compound  space group  system  method  remark  result
monoclinic HfO2  P21/c  N on O's site, on the O site with 3 Hf neighbours at a mean 2.08 Å, net spin 0 μB at charge +3 and 1 μB at charge +2, in a metastable form at charge +3  HSE  one charge is never the lowest (negative U); a lower electronic state was found; the host itself traps this carrier about as well  (+3/+2) triple donor level above the valence band 0.46 eV; (+3/+2) triple donor level below the conduction band 5.26 eV
C at the Σ9 symmetric tilt boundary with GB plane (114) and tilt axis [1-10] in bcc Mo  -  one impurity atom per 0.84 nm²  r²SCAN  only its sign was checked against measurements  solute-induced change in the work of separation per solute atom in the Rice-Wang model, lowest-energy site on either fracture surface (negative = embrittling) 0.34 eV; change in work of separation per unit area (solute at its most stable site on either fracture surface) 0.06 J/m²
Sb-substituted ZnO (P63mc, Zn-site dopant fraction 1.39%, dopant density 5.9×10²⁰ cm⁻³)  -  neutral dopants in a periodic supercell, lattice constants fixed at the undoped r2SCAN values, 3m site symmetry, without SOC  LAK on r2SCAN geometries  not checked against measurements; another form is close in energy, and other methods may prefer it  εF − εc for rigid undoped-host bands at matched electron concentration 0.835 eV; D(EF) for rigid bands of the pure host at matched electron density 1.4e+21 per eV per cm³
bare Co(0001)  -  C atom (in C6H5S; bonded to H and 2 C, and to Co of the surface; C-C 1.43 to 1.44 Å, C-surface Co 2.32 Å; one of 2 alike) of reacted PhSH (split into C6H5S (on Co) and H (on Co)), coverage 1.19 per nm²  PBEsol ΔSCF on r2SCAN+rVV10 geometries  not checked against measurements; other products may be lower  core-level C 1s binding-energy shift (relative to C bonded to H and 2 C in gaseous PhSH, 1.39 and 1.40 Å from its heavy neighbours, after adding the adsorbate-free surface's work function) -0.54 eV
BN  F-43m  interstitial B, charge +2, spin 1/2, about C3v symmetry, nucleus: B with 4 N at 1.55 to 1.59 Å, 2.48 Å from the atom with the most spin  DD-PBE0 on HSE06 geometries  this charge is never the stable one  ¹¹B Fermi contact term A_iso 16.0 MHz; dipolar hyperfine coupling T of ¹¹B (A∥ = a_iso + 2T) 1.30 MHz; e²qQ/h for ¹¹B -0.43 MHz; local spin population from Voronoi analysis 0.017 electrons
silicon carbide  No. 186  Zr substituting for Si at the (0001) single Shockley-type stacking fault, (3,1) in Zhdanov notation,, 4H polytype, Zhdanov symbol read towards the Si-terminated face, charge state q = 0  r2SCAN (VASP)  not checked against measurements  E_seg (site nearest the SF plane vs. bulk k site, negative = bound) 0.232 eV; segregation energy at the most favorable site near the fault (relative to the bulk cubic site, negative if bound) -0.006 eV
isolated slab with 6 metal-atom layers built from bulk ferroelectric Pca21 Hf0.5Zr0.5O2 in the (001) orientation  -  [001] polar axis, layer-by-layer Hf/Zr ordering, H2O adsorption on both faces (1 per face per 26 Å²), faces assigned by as-cut polarity  r2SCAN on r2SCAN+rVV10 geometries  not checked against measurements; the film left that phase as it relaxed, and what it became depends on the search; sensitive to the arrangement of H  vacuum level of the positively polarized surface relative to the negatively polarized surface 0.53 eV
gas-phase ion-pair formation e⁻ + BMeI2 → BMeI⁺ + I⁻ + e⁻  -  -  B2GP-PLYP-D3(BJ)//ωB97X-D3(BJ)  not checked against measurements  0 K thermochemical threshold energy 7.03 eV